formula & symmetry & system & functional & remark & result \\
\hline
IrAl3 & P63/mmc & - & DFT-r2SCAN & - & highest mode slope 4.0 cm-1/GPa; highest mode Gruneisen parameter 1.57; least Gruneisen parameter of modes from 50 cm-1 0.0; bulk modulus 165 GPa \\
InGaTeO$_6$ & P$\bar{3}$1c, No. 163 & positive charge carriers (holes) & r²SCAN + SOC & The holes are so heavy that they may hop rather than move in bands, which the calculation assumes & Seebeck coefficient at 300 K (doping 1e+18 per cm³) 823 μV/K; Seebeck coefficient at 300 K (doping 1e+19 per cm³) 625 μV/K; Seebeck coefficient at 300 K (doping 1e+20 per cm³) 427 μV/K; Seebeck coefficient at 300 K (doping 1e+21 per cm³) 232 μV/K \\